{"formula": "ScNiP", "sg": "Pnma", "case": "interstitial Co", "xc": "r²SCAN", "M_tot(host cell + one Co atom) − M_tot(host cell) [Bohr magnetons]": 0.85}